{"compound": "CuCl(110)", "system": "reaction Cu* + Cl* + CNCH3(g) → Cu vacancy + CuCl(CNCH3)(g) at a top Cu atom (originally bonded to 3 Cl), 1.60 nm² cell", "method": "rev-vdW-DF2//r2SCAN+rVV10", "remark": "not checked against measurements; the whole slab distorted, so it may not be the real surface", "overall energy of reaction per atom etched [eV]": 0.04}
{"compound": "sphalerite zinc(II) selenide", "system": "Ge replacing Zn, charge +2, atom: Zn with 4 Se at 2.42 to 2.57 Å, 4.1 Å from the defect", "method": "r2SCAN ΔSCF", "remark": "such values missed their lab check, which had only other elements", "ΔE_B(Zn 2p) relative to the perfect crystal [eV]": 0.75, "initial-state Zn 2p binding-energy shift with respect to the pristine crystal [eV]": 0.76, "screening contribution to the Zn 2p binding-energy shift with respect to the pristine crystal [eV]": -0.01}